{"compound": "Li2ThI6", "space_group": "P-31m", "method": "time-dependent LDA", "main peak of electron energy loss by TDDFT [eV]": 15.6}